Computed values

Task: estimate the r2SCAN+rVV10 result for the (110) Pt3Mg surface [#221].
Answer: work function 4.79 eV